| Formula | Space group | Method | Energy of mixing from MgZn3O4 and SnZn3O4 in the P3m1 structure [meV/atom] |
|---|---|---|---|
| trigonal Zn9SnMg2O12 | P31m, trigonal | PBEsol | 11.58 |